DFT results

| Crystal | Space group | System | Theory | Remark | Result |
|---|---|---|---|---|---|
| Be$_{2}$ZnSe$_{3}$ | Cc | $\mathrm{Se_{i}}$ | r2SCAN with HSE06 band edges | further charges may be stable | transition level above valence band (+2/+1) 0.39 eV; transition level below conduction band (+2/+1) 3.14 eV; transition level above valence band (+1/0) 0.48 eV; transition level below conduction band (+1/0) 3.06 eV; transition level above valence band (0/-2) 2.73 eV; transition level below conduction band (0/-2) 0.81 eV |
| C15 Rh$_{2}$Pu(110) surface | - | a half-occupied layer of PuRh termination above Rh, PuRh, Rh, PuRh, Rh, PuRh and Rh | r²SCAN | - | tensile surface stress averaged over directions 3.1 N/m |
| Sn$_{4}$Zn$_{3}$BaO$_{12}$ | Im-3 | $\mathrm{K_{Ba}}$, at the allowed chemical potentials that minimize its formation energy | r2SCAN with HSE06 band edges | - | formation energy with Fermi level at valence band top (charge +1) 1.09 eV; formation energy with Fermi level at valence band top (charge 0) 1.12 eV; formation energy with Fermi level at valence band top (charge -1) 1.90 eV |
| PtCuSr$_{3}$O$_{6}$(001) surface | C2/c | a half-occupied layer of O termination above a half-occupied layer of Pt, O, a half-occupied layer of O and Sr | r²SCAN | - | outer atoms move out from slab middle (O) -0.08 Å |
| Ga$_{12}$PdY$_{4}$(110) surface | Im-3m | 2 Ga termination above Y$_{2}$Ga$_{2}$ | r²SCAN | - | work function 4.00 eV |
| CuYSe$_{2}$ | C2/m | $\mathrm{H_{i}}$ | r2SCAN with HSE06 band edges | - | zero phonon line (hole capture at charge 0) 1.04 eV; relaxation energy (hole capture at charge 0) 0.84 eV |
| NbGa2Al | I-4m2 | (101) surface, ending in Ga over Al and, on the other side, ending in Ga over Nb | r²SCAN | - | mean surface energy 1.93 J/m²; mean tensile surface stress averaged over directions 1.6 N/m |
| metavariscite (AlPO$_{4}$·2H$_{2}$O) | - | (001) facet, a half-occupied layer of H termination above O | r²SCAN | - | filled surface states above valence top 0.58 eV; tensile surface stress averaged over directions 1.1 N/m |
| Ga$_{2}$Sr$_{2}$S$_{5}$(010) surface | Pbca | S termination above S and 2 Sr | r²SCAN | - | outer atoms move out from slab middle (S) 0.11 Å |
| Al$_{2}$Au$_{2}$Sr(100) surface | P4/nmm | Al2Au2Sr termination above Al2Au2Sr | r²SCAN | - | tensile surface stress averaged over directions 0.9 N/m |
| B2CS | I-42d | C vacancy | DD-RSH-CAM | further charges may be stable | transition level above valence band (+2/0) 1.11 eV; transition level below conduction band (+2/0) 1.20 eV; transition level above valence band (0/-1) 1.92 eV; transition level below conduction band (0/-1) 0.39 eV; transition level above valence band (-1/-2) 2.21 eV; transition level below conduction band (-1/-2) 0.10 eV |
| Ga$_{2}$Te$_{5}$ | Cc | $\mathrm{V_{Ga}}$, 4a position (0.0, 0.39, 0.66), optimal growth conditions for forming this defect | r2SCAN+rVV10 with HSE06 band edges | - | formation energy with Fermi level in mid gap 0.94 eV |
| HT-clinoenstatite MgSiO$_{3}$ | - | $\mathrm{V_{Si}}$, at the allowed chemical potentials that minimize its formation energy | r2SCAN with HSE06 band edges | further charges may be stable | formation energy with Fermi level in mid gap 4.11 eV |
| Al$_{4}$CO$_{4}$ | Cmc2$_{1}$ | $\mathrm{V_{O}}$, Wyckoff position 4a (0, 0.2, 0.84) | r2SCAN with HSE06 band edges | - | emission width at 300 K (electron capture at charge +1) 0.69 eV |
| MgZnO2 | Pmc21 | (100) surface, ending in MgO over ZnO, from the bulk band edges | r²SCAN | - | electron affinity 2.75 eV |
| Cd$_{2}$HgMgS$_{4}$ | I-42m | $\mathrm{Li_{Mg}}$ | HSE | - | transition level above valence band (+1/-1) 0.78 eV; transition level below conduction band (+1/-1) 1.43 eV |
| SrP15 | P-1 | (001) surface, ending in P over 2 P | r2SCAN+rVV10 | - | outer atoms move out from slab middle (P) 0.03 Å |
| TmRbP$_{4}$O$_{12}$ | P2$_{1}$/c | $\mathrm{F_{O}}$, reduced coordinates (0.37, 0.03, 0.34), position 4e | HSE | 4f levels left out | transition level above valence band (+1/-1) 4.78 eV; transition level below conduction band (+1/-1) 2.80 eV |
| NaW2O5(AsO4) | P212121 | F on O's site, site 4a at 0.05 0.75 0.9 | r2SCAN with HSE06 band edges | further charges may be stable | unpaired electrons (charge +1) 0.00; unpaired electrons (charge 0) 1 |
| Ta2Co2AlSb | I-42d | (101) surface, ending in Co over TaSb, Co and TaAl, from the bulk band edges | r²SCAN | - | ionization energy 4.51 eV |
| In$_{6}$Ni$_{3}$La(001) surface | Pmmn | a half-occupied layer of La termination above 2 In and, on the other side, a half-occupied layer of La termination above In | r²SCAN | - | mean surface energy 1.08 J/m²; mean tensile surface stress averaged over directions 0.9 N/m |
| CaZn$_{3.7}$Ni$_{1.3}$ | P6/mmm | substitutionally disordered alloy | r²SCAN | - | volume 15.9 Å³/atom |
| Sn2TeBr2 | R-3m | - | r2SCAN+rVV10 | - | nearest neighbours (Sn–Br) 3.00 Å; nearest neighbours (Sn–Te) 3.17 Å |
| SrFeF5 | P21/c | (001) surface, ending in F over F and F, from the bulk band edges | HSE | - | electron affinity 4.35 eV |